HSE06+D3(BJ) run on osmium tetrachloride (OsCl4) (Cmmm), vanadium at the Os position, 1 in 6 finished: calculated widest gap near the Fermi level = 1.609 eV, calculated gap between filled and empty levels = 1.609 eV, net spin moment of the cell = 1 μB, largest spin moment on one atom = 1.268 μB
HSE06 hybrid DFT run on ordered Ga2.5Al0.5NP2 (Cm), neutral point defect Va_{N} (site 1 of 2), 36-atom cell finished: calculated widest gap near the Fermi level = 0.639 eV, calculated gap between filled and empty levels = 0.000 eV
DD-r²SCANH run on BaClNSr (R3m), point defect Pb_{Sr}, 1 in 7 finished: calculated widest gap near the Fermi level = 3.027 eV, calculated gap between filled and empty levels = 3.027 eV
SG4 run on PtSe4Te, neutral point defect Va_{Se} (next to 2 Pt and 1 Te) in a sheet, 36-atom cell (remark: doubtful) finished: calculated widest gap near the Fermi level = 0.274 eV
SCAN+rVV10 run on ordered Ga0.75Al0.25P0.75As0.25 (Pmm2), neutral point defect Va_{As}, 32-atom cell finished: calculated widest gap near the Fermi level = 0.305 eV, calculated gap between filled and empty levels = 0.000 eV
HSE06 hybrid DFT run on ordered InP0.8As0.2 (I-4), neutral point defect Va_{In} (next to 1 As and 3 P), 30-atom cell (remark: doubtful: the k-mesh, or the interpolation on it, may be too coarse) finished: calculated widest gap near the Fermi level = 0.458 eV, net spin moment of the cell = 3 μB, largest spin moment on one atom = 0.291 μB
BLYP run on Ba2S4Te (P21/m) finished: calculated widest gap near the Fermi level = 1.481 eV, calculated gap between filled and empty levels = 1.481 eV
HSE06 hybrid DFT run on MgS5SeZn5 (R3m), point defect P_{S} (site 4 of 5), 1 in 20 finished: calculated widest gap near the Fermi level = 2.150 eV, calculated gap between filled and empty levels = 0.000 eV, net spin moment of the cell = 1 μB, largest spin moment on one atom = 0.423 μB
HSE06 hybrid DFT run on barium metavanadate (BaV2O6) (C222) finished: calculated widest gap near the Fermi level = 4.509 eV, calculated gap between filled and empty levels = 4.509 eV
HISS run on KCrS2O8 (P-3), V substituting for S, 1 in 6 finished: calculated widest gap near the Fermi level = 4.067 eV, calculated gap between filled and empty levels = 1.528 eV, net spin moment of the cell = 8 μB, largest spin moment on one atom = 2.451 μB
HSE06 hybrid DFT run on InAl5As3Sb3 (P3m1) finished: calculated widest gap near the Fermi level = 0.483 eV, calculated gap between filled and empty levels = 0.483 eV
DD-RSH-CAM run on delafossite CuAlO2 (R-3m), Pb substituting for Al, 1 in 13 (remark: doubtful) finished: calculated widest gap near the Fermi level = 1.892 eV
DD-RSH-CAM run on scheelite-type lutetium orthovanadate (I41/a) finished: calculated widest gap near the Fermi level = 5.539 eV, calculated gap between filled and empty levels = 5.539 eV [observed: LuVO4 (I41/amd): band gap = 3.8 eV (single crystal)]
r²SCAN+rVV10 run on 15R-silicon carbide, point defect Au_{Si} (site 2 of 5), 1 in 20 finished: calculated widest gap near the Fermi level = 0.562 eV, calculated gap between filled and empty levels = 0.000 eV [observed: undoped SiC (15R, R3m): band gap = 3.02 eV (0 K)]
PBE0 run on InO6ScZn3 (R3m), point defect Au_{Zn} (site 3 of 3), 1 in 9 finished: calculated widest gap near the Fermi level = 2.453 eV, calculated gap between filled and empty levels = 2.453 eV, net spin moment of the cell = 1 μB, largest spin moment on one atom = 0.501 μB
HSE06 hybrid DFT run on Ag3FrS2 (P-3m1), neutral point defect Va_{S}, 36-atom cell finished: calculated widest gap near the Fermi level = 2.729 eV, calculated gap between filled and empty levels = 2.729 eV
HSE06 hybrid DFT run on Cu2CdSiS2Se2 (C2), Cl substituting for S, 1 in 8 finished: calculated widest gap near the Fermi level = 1.568 eV, calculated gap between filled and empty levels = 0.000 eV
r²SCAN0+SOC run on HfNiSi (R-3m), Zr substituting for Hf (10-fold site), 25% Zr (remark: doubtful) finished: calculated widest gap near the Fermi level = 1.210 eV, calculated gap between filled and empty levels = 1.210 eV
HSE06 hybrid DFT run on Ag3PSe4 (Pmn21) finished: calculated widest gap near the Fermi level = 1.308 eV, calculated gap between filled and empty levels = 1.308 eV
HSE06 hybrid DFT run on ordered Sr0.5Ca0.5PbTe2 (P2/m), neutral point defect Va_{Te} (next to 1 Ca, 3 Pb and 2 Sr), 32-atom cell finished: calculated widest gap near the Fermi level = 1.322 eV, calculated gap between filled and empty levels = 1.322 eV
HSE12 run on Cd2ZnTe3 (Pm), neutral Te vacancy (site 4 of 6), 24-atom cell finished: calculated widest gap near the Fermi level = 1.598 eV, calculated gap between filled and empty levels = 1.598 eV
CAM-B3LYP run on Br6Rb2Zr (I4/m), point defect Cs_{Rb}, 1 in 8 finished: calculated widest gap near the Fermi level = 6.843 eV, calculated gap between filled and empty levels = 6.843 eV
r2SCAN meta-GGA run on AlInN6Sc4 (P3m1), point defect O_{N} (site 1 of 6), 1 in 24 finished: calculated widest gap near the Fermi level = 1.039 eV, calculated gap between filled and empty levels = 0.000 eV
r2SCAN meta-GGA run on Ga2SSe2 (Imm2), neutral point defect Va_{Ga}, 45-atom cell finished: calculated widest gap near the Fermi level = 1.101 eV, calculated gap between filled and empty levels = 0.198 eV
rev-vdW-DF2 run on HgP2 (Pna21), Cd substituting for Hg, 25% Cd finished: calculated widest gap near the Fermi level = 1.114 eV, calculated gap between filled and empty levels = 1.114 eV
r²SCANh run on SeTe2Zn3 (Pmm2) finished: calculated widest gap near the Fermi level = 1.981 eV, calculated gap between filled and empty levels = 1.981 eV
HSE06 hybrid DFT run on Ga4O7Sn (Pmn21), point defect Al_{Sn}, 1 in 4 finished: calculated widest gap near the Fermi level = 3.146 eV, calculated gap between filled and empty levels = 0.000 eV
HSE06+D3 run on CdI2-type SiS2 (P-3m1), Se substituting for S, 5.56% Se finished: calculated widest gap near the Fermi level = 2.121 eV, calculated gap between filled and empty levels = 2.121 eV
HISS run on Hf2S4Se2Zr, vanadium at the Zr position in a sheet, 1 in 4 (remark: doubtful: the run may have ended in a false, metastable or unconverged electronic or spin state) finished: calculated widest gap near the Fermi level = 1.644 eV, calculated gap between filled and empty levels = 0.289 eV, largest spin moment on one atom = 1.853 μB
evGW@r²SCAN run on Ca2MgS3 (P-3m1), Se substituting for S (next to 6 Ca), 1 in 12 finished: calculated widest gap near the Fermi level = 4.849 eV, calculated gap between filled and empty levels = 4.849 eV
DFT (PBEsol) run on GaH2Rb (Pnma), point defect In_{Ga}, 1 in 16 finished: calculated widest gap near the Fermi level = 1.385 eV, calculated gap between filled and empty levels = 1.385 eV
r2SCAN meta-GGA run on lithium manganese orthosilicate (Li2MnSiO4) (Pmn21), point defect Cu_{Mn}, 1 in 4 (remark: doubtful: the moment doesn't fit the electron count, so bands are partly filled on this k-mesh) finished: calculated widest gap near the Fermi level = 2.849 eV, calculated gap between filled and empty levels = 0.000 eV